DFT results

## OH-terminated amorphous SiO2 (4.1 OH nm⁻²), reaction [C2F3O2]* + HfCl4 → Cl* + [C2F3O2]HfCl3 at a full inhibitor layer of CF3COOH (bound by CF3COOH + OH* → C2O2F3* + H2O; 3.4 per nm²), less one molecule per cell,, slab cell with a surface area of 1.45 nm²
rev-vdW-DF2//r²SCAN+rVV10 results
remark: not checked against measurements; one patch of a glass that a learned potential made; the slab has a lower form
transition-state energy (relative to the separated reactants): 0.52 eV
activation barrier (from the adsorbed state): 1.14 eV
reaction energy (from the separated reactants to the adsorbed products): -0.15 eV
reaction energy (from the separated reactants to the separated products): 0.20 eV

## W(110) (clean surface), reaction HfCp(NMe2)3 → C11H22HfN3* + H* (by C-H scission; HfCp(NMe2)3 = (cyclopentadienyl)tris(dimethylamido)hafnium) at a full inhibitor layer of butylphosphonic acid (bound by BuPO3H2 → PC4H10O3* + ½ H2; 5.4 per nm²), slab cell with a surface area of 1.48 nm²
rev-vdW-DF2//r²SCAN+rVV10 results
remark: not checked against measurements; a surface atom is drawn up, over an unknown barrier; from a constrained structure, not a true saddle
transition-state energy (relative to the separated reactants): 9.70 eV
activation barrier (from the adsorbed state): 10.31 eV
shift of the transition-state energy by the inhibitor (inhibited less uninhibited surface, each at its best site): 12.37 eV